* the reactant complex of the gas-phase reaction HfCpCl3 + Si(OH)2(OSiH3)2 → Hf(OSi(OH)(OSiH3)2)CpCl2 + HCl, singlet; second reactant: a molecular model of a geminal silanol; surface modeled: silica: ωB97M-V//ωB97X-D3(BJ) (remark: not checked against measurements) enthalpy at 298 K relative to the separated reactants -68.3 kJ/mol
* product complex for CH3CH2SH + SiF(OSiH3)3 → HF + Si(OSiH3)3(SCH2CH3) in the gas phase, singlet; second reactant: a molecular model of a fluoride; surface modeled: silica: PW6B95-D3(BJ)//ωB97X-D3(BJ) (remark: not checked against measurements) enthalpy at 298 K relative to the separated reactants 59.2 kJ/mol
* reactant complex (RC) for MoO2Br2 + C6H5OH → MoO2(OC6H5)Br + HBr in the gas phase, singlet; second reactant: a molecular model of a phenolic hydroxyl; surface modeled: an oxidised carbon mask, or a resist: ωB97M-V//ωB97X-D3(BJ) (remark: not checked against measurements) enthalpy at 298 K relative to the separated reactants -32.8 kJ/mol
* SiH3N(CH3)2···Cl pre-reaction complex for gas-phase abstraction leading to SiH3N(CH2)(CH3) + HCl, 2S+1 = 2: PW6B95-D3(BJ)//ωB97X-D3(BJ) (remark: not checked against measurements) enthalpy at 298 K relative to the separated reactants -93.5 kJ/mol